First-principles data

V_O defect in amorphous In-Ga oxide, In/Ga = 3/1, O coordination 3 In + 1 Ga, mean of 7 sites, Fermi level at E_C, versus ½O₂ by HSE (remark: a learned potential made the glass; not checked against measurements; some of its traps are shallow in r2SCAN, and may ionise in a larger cell) => charged-state formation energy (q = 0) 3.64 eV
amorphous SiOCN with 11 at.% H (Si₄₀O₄₀N₁₈C₁₀H₁₄ model), one CO molecule by transition-state theory on r2SCAN on r2SCAN+rVV10 geometries (remark: not checked against measurements; the glass is a bond-switching model; for the intact gas, which may also react with the glass; uncertain by an order of magnitude or more; a real film may be far more permeable; in some cells the barrier is only a lower bound for its path) => 5-cell median of log₁₀ permeability at 25 °C in the dilute limit, with permeability in mol·m/(m²·s·Pa) -32.1, 5-cell median of log₁₀ permeability at 200 °C in the dilute limit, with permeability in mol·m/(m²·s·Pa) -25.8, 5-cell median of log₁₀ permeability at 400 °C in the dilute limit, with permeability in mol·m/(m²·s·Pa) -22.6
methylated amorphous SiO2 (a model of SiOCH), with 2.8 Si-CH3 and 1.4 OH per nm², reaction O-H* + Ru(EtCp)(NC4H4) → O-Ru(EtCp)* + pyrrole (Ru(EtCp)(NC4H4) = (ethylcyclopentadienyl)(pyrrolyl)ruthenium) at a full inhibitor layer of bis(dimethylamino)dimethylsilane (bound by SiMe2(NMe2)2 + H* → SiC4H12N* + C2H7N; 0.7 per nm²), 1.45 nm² cell by optB88-vdW//r2SCAN+rVV10 (remark: not checked against measurements; one patch of a glass that a learned potential made; the slab may have a lower form) => ΔE_rxn (separated reactants → adsorbed products) 0.08 eV, overall reaction energy, separated reactants to separated products 0.98 eV
single Sb atom inserted into an amorphous SiCN:H network with 39 at.% H, total cell charge +1, mean over cells of the lowest-energy site by r²SCAN (remark: this method missed its lab check; the glass is a bond-switching model) => nearest-neighbour distance from Sb 2.08 Å
bare monoclinic HfO2(001), etch step COF2(g) → COF (on 1 Hf and 1 O) + F (on 2 Hf) (COF2 breaking its C-F bond), 1.06 nm² cell by rev-vdW-DF2//r2SCAN+rVV10 (remark: not checked against measurements; the surface is metastable, as it has a lower form) => ΔE_ads before reaction (negative if bound) -0.68 eV, ΔE_rxn (separated reactants → product) -3.16 eV
the gas-phase reaction AlH(CH3)2 → Al(CH3) + CH4 by CCSD(T)//PBE0-D3(BJ) (remark: not checked against measurements) => reaction enthalpy at 298 K 98.7 kJ mol⁻¹
reaction Ir(C2H4)2Cp(g) + 37/4 O2(g) → Ir(s) + C2H4(g) + 7 CO2(g) + 9/2 H2O(g) by rev-vdW-DF2 (remark: this method missed its lab check, putting depositions too far uphill) => electronic contribution to the reaction energy -39.42 eV, Gibbs free energy of reaction at 200 °C and 1 bar partial pressure of each gas -40.55 eV, Gibbs free energy of reaction at 300 °C and 1 bar partial pressure of each gas -40.83 eV, Gibbs free energy of reaction at 400 °C and 1 bar partial pressure of each gas -41.12 eV
Si (space group Fd3̄m), Ti_i at the 90° Shockley partial, Burgers vector 1/6⟨112⟩, line along ⟨110⟩, glide plane (111), core structure: glide set, with the double-period reconstruction, one defect per 15.4 Å of line by HSE06 on r2SCAN geometries (remark: the same calculation in r2SCAN missed its lab check) => binding energy to the dislocation (positive = attractive) at a Fermi level 0.09 eV above the VBM 0.44 eV, binding energy to the dislocation (positive = attractive) at a Fermi level 0.97 eV above the VBM 0.44 eV
hexagonal La2O3 (space group P-3m1), vacancy of O, charge -2, spin 1, on the O site with 4 La at a mean 2.39 Å, about C3v symmetry, nucleus: La with 6 O at 2.42 to 2.81 Å, with the most spin by r2SCAN on HSE06 geometries (remark: hardly checked against measurements for such a metal; the orbital term is left out, and may be large; the isotropic part lacks core polarization) => A_iso(¹³⁹La) 254 MHz, anisotropic ¹³⁹La hyperfine coupling constant b (A∥ = a + 2b) 4.08 MHz
structural model 2 of SiO₂ on (110)-oriented Si, Si dangling bond (backed by three Si, a centre of the Pb family) (charge -1; 1.8 Å into the Si from the interface; nearest its centre are Si at 0.0 Å, Si at 2.3 Å and Si at 2.3 Å) in a stack by PBEsol on HSE06 geometries (remark: atoms' shifts narrowly missed their lab check; one small model of the interface) => defect-induced initial-state O 1s core-level shift for one atom 3.9 Å from the defect center -0.37 eV
HfZrO4 (space group Pc), Al on Zr's site next to interstitial H, an ordered alloy, in its lowest form at each charge by HSE (remark: not checked against measurements) => formation energy relative to the unstrained crystal at -1.5% hydrostatic volume strain, charge -2, Fermi energy at the valence band edge 15 meV, formation energy relative to the unstrained crystal at +1.5% hydrostatic volume strain, charge -2, Fermi energy at the valence band edge -34 meV, strain-induced shift in formation energy under -2% in-plane biaxial strain on (001), q = -2, E_F = E_VBM -216 meV, strain-induced shift in formation energy under +2% in-plane biaxial strain on (001), q = -2, E_F = E_VBM -39 meV, change in defect formation energy at -1% strain under uniaxial stress along [100], charge state -2, Fermi level at the VBM -27 meV, change in defect formation energy at +1% strain under uniaxial stress along [100], charge state -2, Fermi level at the VBM -5 meV
gas-phase reaction Si(nPr)(NMe2)3 → SiH(NMe2)3 + propene by ωB97M-V//PBE0-D3(BJ) (remark: not checked against measurements) => reaction enthalpy at 298 K 119.8 kJ mol⁻¹, Δ_rG (298 K, 1 bar) 67 kJ mol⁻¹, Δ_rG (500 K, 1 bar) 29 kJ mol⁻¹, Δ_rG (700 K, 1 bar) -8 kJ mol⁻¹